{"compound": "F-43m InSb host with gallium incorporated at 3.12% of the indium lattice positions (4.5×10²⁰ cm⁻³)", "system": "periodic dopant array, charge state q = 0, cell fixed to the undoped r2SCAN+rVV10 lattice, no SOC", "method": "r2SCAN", "remark": "not checked against measurements", "ΔE_VBM (doped minus undoped, host cores aligned) [eV]": -0.006, "spectral weight retained by the valence band edge [%]": 99, "Ga-projected weight of the valence-band edge [%]": 0.4, "ΔEC on doping (host-core aligned) [eV]": -0.048, "Bloch spectral weight of the CB edge [%]": 98, "Ga share of the CB edge [%]": 2.3}
{"compound": "Sb-doped 2H-MoTe₂ (P63/mmc, 6.25% of Te sites substituted, 1.6×10²¹ cm⁻³)", "system": "bulk layered structure, periodically repeated neutral impurities, r2SCAN+rVV10 lattice of the pure host, spin-orbit coupling not included", "method": "TASK on r²SCAN+rVV10 geometries", "remark": "not checked against measurements", "ΔE_VBM (doped minus undoped, host cores aligned) [eV]": 0.317, "spectral weight retained by the valence band edge [%]": 70, "Sb-projected weight of the valence-band edge [%]": 14, "ΔEC on doping (host-core aligned) [eV]": 0.055, "Bloch spectral weight of the CB edge [%]": 93, "Sb share of the CB edge [%]": 0.9}
{"compound": "C-doped GaAlAs₂ (P-4m2, 6.25% of Al sites substituted, 6.8×10²⁰ cm⁻³)", "system": "neutral dopants arranged periodically in an ordered alloy, fixed undoped r2SCAN cell, without spin-orbit interaction", "method": "r2SCAN", "remark": "not checked against measurements", "ΔE_VBM (doped minus undoped, host cores aligned) [eV]": 0.006, "spectral weight retained by the valence band edge [%]": 97, "C-projected weight of the valence-band edge [%]": 0.7, "Ev(minority spin) − Ev(majority spin) [eV]": 0.013, "ΔEC on doping (host-core aligned) [eV]": -0.053, "Bloch spectral weight of the CB edge [%]": 92}
{"compound": "F-43m BAs host with tellurium incorporated at 1.56% of the arsenic lattice positions (5.7×10²⁰ cm⁻³)", "system": "neutral dopants on a regular lattice, r2SCAN cell of the dopant-free crystal, SOC off", "method": "LAK on r²SCAN geometries", "remark": "not checked against measurements", "ΔE_VBM (doped minus undoped, host cores aligned) [eV]": -0.027, "spectral weight retained by the valence band edge [%]": 100, "Te-projected weight of the valence-band edge [%]": 0.9, "ΔEC on doping (host-core aligned) [eV]": -0.063, "Bloch spectral weight of the CB edge [%]": 99, "Te share of the CB edge [%]": 5.0}
{"compound": "F-43m SiGe host with sulfur incorporated at 3.12% of the silicon lattice positions (7.3×10²⁰ cm⁻³)", "system": "periodically doped ordered alloy, neutral dopants in the -43m-symmetric configuration, cell held at the pristine r2SCAN size and shape, no spin-orbit interaction", "method": "LAK on r²SCAN geometries", "remark": "not checked against measurements; another form is close in energy, and other methods may prefer it; its carriers are neither clearly free nor bound", "ΔE_VBM (doped minus undoped, host cores aligned) [eV]": -0.100, "spectral weight retained by the valence band edge [%]": 96, "S-projected weight of the valence-band edge [%]": 1.7}
{"compound": "Ga-doped MgZnO₂ (Pmc2₁), 6.25% Ga_Mg, 1.3×10²¹ cm⁻³", "system": "neutral dopants arranged periodically in an ordered alloy, fixed undoped r2SCAN cell, without spin-orbit interaction", "method": "r2SCAN", "remark": "not checked against measurements", "ΔE_VBM (doped minus undoped, host cores aligned) [eV]": -0.042, "spectral weight retained by the valence band edge [%]": 97, "Ga-projected weight of the valence-band edge [%]": 0.2, "ΔEC on doping (host-core aligned) [eV]": -0.173, "Bloch spectral weight of the CB edge [%]": 97, "Ga share of the CB edge [%]": 3.8}
{"compound": "ZnO (P63mc) with Ge on 6.25% of the Zn sites (2.6×10²¹ cm⁻³)", "system": "periodic array of neutral dopants, at the undoped r2SCAN lattice, site symmetry m, no spin-orbit coupling", "method": "r2SCAN", "remark": "not checked against measurements", "ΔE_VBM (doped minus undoped, host cores aligned) [eV]": -0.074, "spectral weight retained by the valence band edge [%]": 64, "Ge-projected weight of the valence-band edge [%]": 0.7}
{"compound": "ZnO (space group P63mc) doped with 2.6×10²¹ cm⁻³ Hf (6.25% of the Zn sublattice)", "system": "without spin-orbit coupling, r2SCAN cell size and shape kept as before doping, periodically spaced neutral dopants, local point group 3m", "method": "r2SCAN", "remark": "not checked against measurements; another form is close in energy, and other methods may prefer it", "ΔE_VBM (doped minus undoped, host cores aligned) [eV]": 0.002, "spectral weight retained by the valence band edge [%]": 64, "Hf-projected weight of the valence-band edge [%]": 0.1, "ΔEC on doping (host-core aligned) [eV]": -0.160, "Bloch spectral weight of the CB edge [%]": 94, "Hf share of the CB edge [%]": 2.6}
{"compound": "2H-MoTe₂ (space group P63/mmc) with O replacing 2.08% of the Te atoms (5.4×10²⁰ cm⁻³)", "system": "bulk layered structure, periodically repeated neutral impurities, r2SCAN+rVV10 lattice of the pure host, spin-orbit coupling not included", "method": "r²SCAN on r²SCAN+rVV10 geometries", "remark": "not checked against measurements", "ΔE_VBM (doped minus undoped, host cores aligned) [eV]": 0.064, "spectral weight retained by the valence band edge [%]": 91, "O-projected weight of the valence-band edge [%]": 1.7, "ΔEC on doping (host-core aligned) [eV]": 0.014, "Bloch spectral weight of the CB edge [%]": 56, "O share of the CB edge [%]": 0.1}
{"compound": "S-substituted InN (P63mc, N-site dopant fraction 1.39%, dopant density 4.5×10²⁰ cm⁻³)", "system": "neutral dopants on a regular lattice, r2SCAN cell of the dopant-free crystal, SOC off", "method": "TASK on r²SCAN geometries", "remark": "not checked against measurements", "ΔE_VBM (doped minus undoped, host cores aligned) [eV]": -0.024, "spectral weight retained by the valence band edge [%]": 99, "S-projected weight of the valence-band edge [%]": 0.2, "ΔEC on doping (host-core aligned) [eV]": -0.015, "Bloch spectral weight of the CB edge [%]": 99, "S share of the CB edge [%]": 0.5}
{"compound": "GaP:S (F-43m, [S] = 1.5×10²¹ cm⁻³, 6.25% of the P sublattice)", "system": "neutral dopants on a regular lattice, r2SCAN cell of the dopant-free crystal, SOC off", "method": "LAK on r²SCAN geometries", "remark": "not checked against measurements", "ΔE_VBM (doped minus undoped, host cores aligned) [eV]": -0.134, "spectral weight retained by the valence band edge [%]": 96, "S-projected weight of the valence-band edge [%]": 2.5, "ΔEC on doping (host-core aligned) [eV]": -0.097, "Bloch spectral weight of the CB edge [%]": 85, "S share of the CB edge [%]": 5.7}
{"compound": "ZnTe:Al (F-43m, [Al] = 1.1×10²¹ cm⁻³, 6.25% of the Zn sublattice)", "system": "periodic dopant array, charge state q = 0, cell fixed to the undoped r2SCAN+rVV10 lattice, no SOC", "method": "HSE06 on r²SCAN geometries", "remark": "not checked against measurements", "ΔE_VBM (doped minus undoped, host cores aligned) [eV]": -0.082, "spectral weight retained by the valence band edge [%]": 98, "Al-projected weight of the valence-band edge [%]": 0.3, "ΔEC on doping (host-core aligned) [eV]": -0.132, "Bloch spectral weight of the CB edge [%]": 96, "Al share of the CB edge [%]": 6.1}
{"compound": "Se-substituted 4H-SiC (P63mc, 6.25% of Si atoms replaced, dopant density 3.0×10²¹ cm⁻³)", "system": "ordered array of neutral impurities on quasi-cubic (k) sites, 4 nearest-neighbor C, pure host's r2SCAN lattice, local symmetry C1h, spin-orbit coupling neglected", "method": "LAK on r²SCAN geometries", "remark": "not checked against measurements; another form is close in energy, and other methods may prefer it", "ΔE_VBM (doped minus undoped, host cores aligned) [eV]": -0.038, "spectral weight retained by the valence band edge [%]": 86, "Se-projected weight of the valence-band edge [%]": 3.8}
{"compound": "Zn2SnO4 (P4122) with Ta on 12.5% of the Sn sites (1.5×10²¹ cm⁻³)", "system": "periodic array of neutral dopants, at the undoped r2SCAN lattice, no spin-orbit coupling", "method": "LAK on r²SCAN geometries", "remark": "not checked against measurements", "ΔE_VBM (doped minus undoped, host cores aligned) [eV]": -0.075, "spectral weight retained by the valence band edge [%]": 97, "Ta-projected weight of the valence-band edge [%]": 0.1, "ΔEC on doping (host-core aligned) [eV]": 0.080, "Bloch spectral weight of the CB edge [%]": 97, "Ta share of the CB edge [%]": 1.0}
{"compound": "AlSb (F-43m) with O on 6.25% of the Sb sites (1.1×10²¹ cm⁻³)", "system": "periodic array of neutral dopants, at the undoped r2SCAN+rVV10 lattice, site symmetry 3m, no spin-orbit coupling", "method": "TASK on r²SCAN geometries", "remark": "not checked against measurements", "ΔE_VBM (doped minus undoped, host cores aligned) [eV]": -0.031, "spectral weight retained by the valence band edge [%]": 65, "O-projected weight of the valence-band edge [%]": 0.9, "Ev(minority spin) − Ev(majority spin) [eV]": -0.037, "ΔEC on doping (host-core aligned) [eV]": -0.005, "Bloch spectral weight of the CB edge [%]": 68}
{"compound": "N-doped HfS₂ (P3̅m1), 2.08% N_S, 6.2×10²⁰ cm⁻³", "system": "bulk layered structure, periodically repeated neutral impurities, r2SCAN+rVV10 lattice of the pure host, spin-orbit coupling not included", "method": "r²SCAN on r²SCAN+rVV10 geometries", "remark": "not checked against measurements", "ΔE_VBM (doped minus undoped, host cores aligned) [eV]": 0.007, "spectral weight retained by the valence band edge [%]": 96, "N-projected weight of the valence-band edge [%]": 0.3, "ΔEC on doping (host-core aligned) [eV]": 0.099, "Bloch spectral weight of the CB edge [%]": 95, "N share of the CB edge [%]": 0.4}
{"compound": "GaSb:Te (F-43m, [Te] = 1.1×10²¹ cm⁻³, 6.25% of the Sb sublattice)", "system": "periodic dopant array, charge state q = 0, cell fixed to the undoped r2SCAN+rVV10 lattice, no SOC", "method": "LAK on r²SCAN geometries", "remark": "not checked against measurements", "ΔE_VBM (doped minus undoped, host cores aligned) [eV]": -0.124, "spectral weight retained by the valence band edge [%]": 98, "Te-projected weight of the valence-band edge [%]": 3.3, "ΔEC on doping (host-core aligned) [eV]": -0.160, "Bloch spectral weight of the CB edge [%]": 97, "Te share of the CB edge [%]": 3.4}
{"compound": "O-substituted 4H-SiC (P63mc, 6.25% of C atoms replaced, dopant density 3.0×10²¹ cm⁻³)", "system": "neutral charge state, periodic dopant images, hexagonal site coordinated by 4 Si, cell held at the pristine r2SCAN lattice, point symmetry m (Cs), SOC neglected", "method": "LAK on r²SCAN geometries", "remark": "not checked against measurements; the structure may be peculiar to so small a cell; another form is close in energy, and other methods may prefer it", "ΔE_VBM (doped minus undoped, host cores aligned) [eV]": -0.186, "spectral weight retained by the valence band edge [%]": 82, "O-projected weight of the valence-band edge [%]": 1.0}
{"compound": "Si3Ge (P-4m2) with As on 1.04% of the Si sites (3.8×10²⁰ cm⁻³)", "system": "ordered alloy, periodic array of neutral dopants, site beside 2 Si and 2 Ge, at the undoped r2SCAN lattice, site symmetry mm2, no spin-orbit coupling", "method": "TASK on r²SCAN geometries", "remark": "not checked against measurements; another form is close in energy, and other methods may prefer it", "ΔE_VBM (doped minus undoped, host cores aligned) [eV]": -0.027, "spectral weight retained by the valence band edge [%]": 99, "As-projected weight of the valence-band edge [%]": 0.7, "ΔEC on doping (host-core aligned) [eV]": -0.043, "Bloch spectral weight of the CB edge [%]": 99, "As share of the CB edge [%]": 1.2}
{"compound": "GaAs:Y (F-43m, [Y] = 1.4×10²¹ cm⁻³, 6.25% of the Ga sublattice)", "system": "neutral dopants on a regular lattice, r2SCAN cell of the dopant-free crystal, SOC off", "method": "TASK on r²SCAN geometries", "remark": "not checked against measurements", "ΔE_VBM (doped minus undoped, host cores aligned) [eV]": -0.111, "spectral weight retained by the valence band edge [%]": 95, "Y-projected weight of the valence-band edge [%]": 6.0, "ΔEC on doping (host-core aligned) [eV]": 0.104, "Bloch spectral weight of the CB edge [%]": 84, "Y share of the CB edge [%]": 0.2}
{"compound": "F-43m InSb host with boron incorporated at 3.12% of the indium lattice positions (4.5×10²⁰ cm⁻³)", "system": "periodic dopant array, charge state q = 0, cell fixed to the undoped r2SCAN+rVV10 lattice, no SOC", "method": "r2SCAN", "remark": "not checked against measurements; the doped cell's gap is inverted; the doped cell is a semimetal", "ΔE_VBM (doped minus undoped, host cores aligned) [eV]": -0.008, "spectral weight retained by the valence band edge [%]": 96, "B-projected weight of the valence-band edge [%]": 0.3, "ΔEC on doping (host-core aligned) [eV]": -0.161, "Bloch spectral weight of the CB edge [%]": 89, "B share of the CB edge [%]": 2.9}
{"compound": "P42/mnm phase of SnO₂ containing 1.7×10²¹ iodine atoms per cm³ in place of 3.12% of its oxygen atoms", "system": "q = 0 dopants in a periodic supercell, undoped-host r2SCAN lattice parameters, site symmetry Cs, scalar-relativistic", "method": "r2SCAN", "remark": "not checked against measurements; the host is distorted throughout the cell; another form is close in energy, and other methods may prefer it", "ΔE_VBM (doped minus undoped, host cores aligned) [eV]": -0.225, "spectral weight retained by the valence band edge [%]": 65, "I-projected weight of the valence-band edge [%]": 4.9, "ΔEC on doping (host-core aligned) [eV]": 0.043, "Bloch spectral weight of the CB edge [%]": 92, "I share of the CB edge [%]": 3.5}
{"compound": "F-43m ZnTe host with copper incorporated at 3.12% of the zinc lattice positions (5.6×10²⁰ cm⁻³)", "system": "periodic dopant array, charge state q = 0, cell fixed to the undoped r2SCAN+rVV10 lattice, no SOC", "method": "TASK on r²SCAN geometries", "remark": "not checked against measurements", "ΔE_VBM (doped minus undoped, host cores aligned) [eV]": 0.152, "spectral weight retained by the valence band edge [%]": 82, "Cu-projected weight of the valence-band edge [%]": 14, "Ev(minority spin) − Ev(majority spin) [eV]": 0.048, "ΔEC on doping (host-core aligned) [eV]": 0.021, "Bloch spectral weight of the CB edge [%]": 98}
{"compound": "Ge-doped MgZnO₂ (Pmc2₁), 12.5% Ge_Zn, 2.6×10²¹ cm⁻³", "system": "ordered alloy, neutral dopants (periodic supercell), pristine r2SCAN lattice, site symmetry Cs, spin-orbit coupling excluded", "method": "r2SCAN", "remark": "not checked against measurements; the host is distorted throughout the cell; another form is close in energy, and other methods may prefer it", "ΔE_VBM (doped minus undoped, host cores aligned) [eV]": -0.051, "spectral weight retained by the valence band edge [%]": 69, "Ge-projected weight of the valence-band edge [%]": 0.1}